DFT results

The reaction CCTBA → Co2(CO)5(C6H10)* + CO (CCTBA = dicobalt hexacarbonyl tert-butylacetylene) at a full inhibitor layer of (dimethylamino)trimethylsilane (bound by SiMe3(NMe2) + H* → SiC3H9* + C2H7N; 0.7 per nm²) on methylated a-SiO2 slab modeling SiOCH, bearing 2.8 Si-CH3 groups and 1.4 OH groups per nm² (1.45 nm² of surface per supercell) was studied in optB88-vdW//r2SCAN+rVV10 (remark: not checked against measurements; one patch of a glass that a learned potential made; the slab may have a lower form), where its transition-state energy (relative to the separated reactants) equals 1.17 eV, its activation barrier (from the adsorbed state) equals 2.21 eV and its shift of the transition-state energy by the inhibitor (inhibited less uninhibited surface, each at its best site) equals 0.70 eV.
The reaction O-H* + HfCpCl3 → O-Hf(C5H5)Cl2* + HCl (HfCpCl3 = trichloro(cyclopentadienyl)hafnium) at a full inhibitor layer of aniline (bound by aniline + OH* → C6H6N* + H2O; 4.2 per nm²) on amorphous HfO2 with 6.7 OH per nm² (1.19 nm² cell, gas at 10 Pa) was studied in transition-state theory on HSE06-D3(BJ)//r2SCAN+rVV10 (remark: not checked against measurements; a higher saddle may lie on the way; from a constrained structure, not a true saddle; one patch of a glass that a learned potential made; the products lie above the transition state; with estimated vibrations), where its log10 of the rate constant of the reaction from the adsorbed state in s⁻¹ (250 °C) equals -13.6.
The reaction [C4H7O2]* + Ru(tmm)(CO)3 → [C4H7O2]Ru(tmm)(CO)2* + CO (Ru(tmm)(CO)3 = tricarbonyl(trimethylenemethane)ruthenium) at a full inhibitor layer of butanoic acid (bound by nPrCOOH → C4H7O2* + ½ H2; 5.6 per nm²), less one molecule per cell, on clean TiN(100) (in-plane cell area 1.78 nm², pressure of the gas 10 Pa) was studied in transition-state theory on optB88-vdW//r2SCAN+rVV10 (remark: not checked against measurements; from a constrained structure, not a true saddle; its electronic state is in doubt; the final products' energy is unknown; with estimated vibrations), where its log10 of the net rate per site in s⁻¹, ignoring competing reactions (150 °C) equals -50.7, its log10 of the net rate per site in s⁻¹, ignoring competing reactions (250 °C) equals -41.4 and its log10 of the net rate per site in s⁻¹, ignoring competing reactions (350 °C) equals -35.1.
The reaction HfCpCl3 → C5H4Cl3Hf* + H* (by C-H scission; HfCpCl3 = trichloro(cyclopentadienyl)hafnium) at a full inhibitor layer of butanethiol (bound by BuSH → C4H9S* + ½ H2; 6.1 per nm²) on bare W(110) surface (in-plane cell area 1.48 nm², pressure of the gas 10 Pa) was studied in transition-state theory on optB88-vdW//r2SCAN+rVV10 (remark: not checked against measurements; from a constrained structure, not a true saddle; the inhibitors move aside, over an unknown barrier; with estimated vibrations), where its log10 of the rate constant of the reaction from the adsorbed state in s⁻¹ (250 °C) equals -41.7.